beta-Ga2Se3, neutral V_Se, Wyckoff position 4a at (0.13, 0.41, 0.36), Se-rich limit | r2SCAN meta-GGA | defect formation energy (no ionic relaxation): 2.65 eV | ΔM_tot: 0.0 μB
I-Cu2WS4 [I-42m], self-trapped electron | r2SCAN+rVV10 (remark: no self-trapped carrier was found) | energy gain of the trapped state over the delocalized state: 0.00 eV